Q: What does DFT-r2SCAN give for IrNiSi (No. 131) (remark: without LO-TO splitting)?
A: The top optical phonon is 447 cm⁻¹.

Task: estimate the WC result for HfWO4 (No. 65) (remark: doubtful: it includes the strain energy of another functional's geometry).
Answer: energy of formation -2.54 eV per atom